First-principles data

compound, symmetry, theory, bulk modulus [GPa]
Ba4TiN4, P-1, r²SCAN, 53
GaGe24Sc4V23, "C2, No. 5", r²SCAN, 141